First-principles data

crystal; symmetry; system; functional; calculated smallest direct gap [eV]
GaTaO4(110); No. 12; 3.6 Å slab; HSE06; 5.492
BaCuAs; I41md; (110) surface, 7.8 Å film; r2SCAN; 0.658
AgHg2AlS4(100); No. 121; 11.5 Å slab; LDA; 1.150
Ti2SnPtSe8; No. 12; 2D sheet, 1L; HISS; 1.286
KTlSe3; No. 36; -; PBEsol; 0.414
SrS2(010); No. 15; 4.5 Å slab; r2SCAN; 1.935
BaSrO2(11-20); No. 187; 7.3 Å slab; r2SCAN; 1.350
LaSe2; Immm; (100) surface, 4.3 Å film; HSE06; 2.619
RhAsP(100); No. 14; 10.9 Å slab; HSE06; 0.403
SrSbO2Cl(010); No. 11; 12.5 Å slab; HISS; 4.825
CsBr; -; (10-10) film, about 13 Å thick, with Tl for the outermost Cs; HSEsol; 4.537
Cs2PoCl2Br4(101); No. 139; 18.8 Å slab; HISS+SOC; 2.951
SrGe2P2; No. 166; 2D sheet, 1L; HSE06; 1.806
CsK2Cl3; No. 71; -; HSE12; 6.586
Mg6S5Se(010); No. 12; 5.5 Å slab; SCAN+rVV10; 1.115
MgV2O2F8; No. 12; 2D sheet, 3 monolayers; HISS; 6.419
YInSe3(100); No. 11; 13.9 Å slab; HSE12; 2.885
Sr2ScO3F(100); No. 129; 10.1 Å slab; HSE06; 4.213
InGa4P2As3(100); No. 119; 4.0 Å slab; HSE06; 2.183
SiSn(100); No. 53; 6.3 Å film with H-terminated surfaces; LDA; 1.159
InAl2N3(010); No. 9; 9.7 Å slab; LDA; 1.594
In2PAs(100); No. 31; 4.2 Å slab; HSE06; 2.409
NaLiZnSe2; C2/m; (110) surface, 11.4 Å film; r2SCAN; 2.445
Ca2MgWN4(010); No. 31; 12.8 Å slab; HSE06; 2.425